{"compound": "LaSm₃Bi₈O₁₈", "space_group": "P2", "method": "DFT-r2SCAN", "formation energy [eV/atom]": -2.1}
{"compound": "Pr₂Ni₂In", "space_group": "P4/mbm", "method": "DFT-r2SCAN", "remark": "4f moments left out", "magnetization M [μ_B/atom]": 0.0}
{"compound": "LaNi₂Ge₂ (103) surface", "space_group": "I4/mmm", "system": "treated as non-magnetic", "method": "r²SCAN+rVV10", "surface formation energy [J/m²]": 1.3}
{"compound": "LaPt₂B₂C", "space_group": "I4/mmm", "method": "DFT-r2SCAN", "mass per unit volume [g cm⁻³]": 11.53, "decomposition energy ΔEd (compound minus competing phases) [meV/atom]": 20, "cohesive energy [eV/atom]": 6.60, "density of states at the Fermi energy [per eV per atom]": 0.34}